First-principles data

K2SrInCl5 [#36] was studied in r²SCAN+rVV10, where its electric field gradient (EFG) V_zz at strontium nuclei equals 2.16 ×10²¹ V/m², its asymmetry parameter η of the Sr EFG tensor equals 0.33, its magnitude of C_Q(Sr) equals 15.9 MHz, its highest Sr NQR frequency equals 2.62 MHz, its electric field gradient (EFG) V_zz at indium nuclei equals 5.24 ×10²¹ V/m² and its asymmetry parameter η of the In EFG tensor equals 0.85.
Within r²SCAN+U, CuCrO3 [#2] is found to have a distance to the convex hull of 85 meV atom⁻¹ and a ρ of 5.39 g/cc.
C18H13FO2 [#4] was studied in r²SCAN+rVV10, where its electric field gradient (EFG) V_zz at fluorine nuclei equals 27.3 ×10²¹ V/m² and its asymmetry parameter η of the F EFG tensor equals 0.16.
Within r²SCAN+rVV10, SrZnBi2 [#62] is found to have a N_4d(E_F) of Sr in states/(eV·Sr atom) of 0.12, a N_3d(E_F) of Zn in states/(eV·Zn atom) of 0.001, a N_6s(E_F) of Bi in states/(eV·Bi atom) of 0.003 and a N_6p(E_F) of Bi in states/(eV·Bi atom) of 0.10.
SrCaMnTe3 [#63] was studied in r²SCAN+rVV10 (remark: elastically unstable), where its ρ equals 4.92 g/cc.
SrPd4In [F-43m] was studied in r2SCAN, where its computed band gap equals 0.00 eV.
Within HSE06, K2PbZrS4 [P2/m] is found to have a computed band gap of 1.13 eV.
Within r²SCAN+U, Tl2Ni2O5 [P4/mmm] is found to have a DOS at E_F with SOC of 0.28 per eV per atom.